Calculated properties

Ti2Mo3, film with its surfaces parallel to the (100) planes, ≈13-Å-thick layer, film plane {211} in the underlying cubic frame, outermost Ti exchanged for Nb by RPBE => calculated bandgap 0.00 eV
GeSiO4 in Pmn21 by GW (G₀W₀@PBE) => calculated bandgap 5.38 eV